Simulation summary

Formula, Symmetry, Case, Functional, Remark, Result
non-crystalline Al2O3 with 7.2 surface OH groups per square nanometer, -, "reaction Mo(CO)6 → Mo(CO)5* + CO at a full inhibitor layer of acetylacetone (enol) (bound by Hacac + OH* → C5H7O2* + H2O; 3.6 per nm²), less one molecule per cell,, 1.11 nm² periodic slab, gas held at 10 Pa", transition-state theory on rev-vdW-DF2//r2SCAN+rVV10, not checked against measurements; one patch of a glass that a learned potential made; the slab has a lower form; with estimated vibrations, "log10 k_fwd (k_fwd in s⁻¹, adsorbed reactant) at 250 °C -4.1"
"zinc-blende ZnS(110), with one H2S for each top Zn, a third of them split into SH and H", -, "surface S atom (bonded to H and Zn, and to Hf of the adsorbate; 0.1 Å below the adsorbate-free surface's top heavy atom) beside the adsorbed product of the step S-H* + Hf(NMe2)4 → S-Hf(NMe2)3* + HNMe2, coverage 0.82 × 10¹⁴ cm⁻²", r2SCAN+rVV10, "the surface is metastable, as it has a lower form; the product may have lower forms", S-H bond distance 1.34 angstrom; S-Zn bond distance 2.32 angstrom; length of the S-Hf bond to the adsorbed species 2.68 angstrom
Ir (iridium), Fm-3m, "free-standing 3.11 nm thick (111) film, slab of 14 atomic layers, ordered O adlayer (7.8 atoms/nm²) on the top surface, 300 K, transport along [1-21]", RPBE on rescaled r2SCAN geometries, not checked against measurements, Sharvin conductance per unit width with EF shifted by -0.2 eV 58.6 G₀/nm; Sharvin conductance per unit width with EF shifted by -0.1 eV 58.9 G₀/nm; Sharvin conductance per unit width with EF shifted by +0.1 eV 57.9 G₀/nm; Sharvin conductance per unit width with EF shifted by +0.2 eV 58.2 G₀/nm
wurtzite GaN with Lu on 16.7% of the cation sites, -, "(0001) film at -1% biaxial strain, one quasi-random Ga40Lu8N48 cell, single domain", r2SCAN+rVV10, this method missed its lab check, "substrate-clamped piezoelectric constant d33,f in the out-of-plane direction 3.26 pm/V"